First-principles data

We ran r2SCAN on the (010) facet of TbInF<sub>4</sub> [#8] and found that its γ<sub>surf</sub> is 0.33 J/m2.
We ran r2SCAN on the (10-1) surface of Nb6C5N [C2/m] and found that its γ<sub>surf</sub> is 1.55 J/m2.
We ran r2SCAN+rVV10 on the (100) surface of RbIn5Te8 [I-4m2] and found that its γ<sub>surf</sub> is 0.36 J/m2.
We ran r2SCAN on the (100) facet of half-Heusler ScPdBi [#216] and found that its γ<sub>surf</sub> is 1.09 J/m2.
We ran r2SCAN+rVV10 on the (110) facet of AgAlSnSe<sub>4</sub> [#82] and found that its γ<sub>surf</sub> is 0.68 J/m2.
We ran r2SCAN on the (0001) facet of Pt<sub>3</sub>In<sub>2</sub>S<sub>2</sub> [#166] and found that its γ<sub>surf</sub> is 0.46 J/m2.
We ran r2SCAN+rVV10 on the (11-1) surface of NbO2 [P21/c] and found that its γ<sub>surf</sub> is 1.37 J/m2.
We ran r2SCAN on the (110) surface of BaMgAg4 [Cmmm] and found that its γ<sub>surf</sub> is 0.63 J/m2.
We ran r2SCAN on the (111) facet of Cs<sub>4</sub>Al<sub>3</sub>Ti<sub>4</sub>BO<sub>16</sub> [#121] (remark: may be polar) and found that its γ<sub>surf</sub> is 1.20 J/m2.
When the (010) facet of ZnIn<sub>2</sub>GeN<sub>4</sub> [#31] is calculated with r2SCAN+rVV10, the γ<sub>surf</sub> is 1.80 J/m2.
We ran r2SCAN+rVV10 on the (010) surface of Ge2SeS [Pmc21] and found that its γ<sub>surf</sub> is 0.33 J/m2.
When the (110) surface of Ag2AuCrS4 [Pbam] is calculated with r2SCAN, the γ<sub>surf</sub> is 0.43 J/m2.